According to r²SCAN on HSE06 geometries, a Sc-on-Si substitution paired with a C vacancy (Sc_Si–V_C) in 4H-SiC (P6₃mc) (4H polytype, charge 0, spin 1/2, on the hexagonal site of C and the quasi-cubic site of Si, about Cs symmetry, nucleus: Sc with 4 C at 2.13 to 2.91 Å, part of the defect, 2.84 Å from the atom with the most spin) (remark: transition-metal guests' couplings missed their lab check) has an a_iso(⁴⁵Sc) of 23.8 MHz and an axial anisotropic part b of the scandium-45 hyperfine tensor (A∥ = a + 2b) of 12.9 MHz. According to r²SCAN on HSE06 geometries, a Sc-on-Hf substitution paired with a Ti-on-Hf substitution (Sc_Hf–Ti_Hf) in hafnium oxide HfO₂ (Pca2₁) (charge 0, spin 1/2, about C1 symmetry, nucleus: Sc with 7 O at 2.05 to 2.38 Å, part of the defect, 2.38 Å from the atom with the most spin) (remark: transition-metal guests' couplings missed their lab check; a lower, rearranged state exists; the electron may be partly the host's own) has an a_iso(⁴⁵Sc) of -7.71 MHz and an axial anisotropic part b of the scandium-45 hyperfine tensor (A∥ = a + 2b) of 0.69 MHz.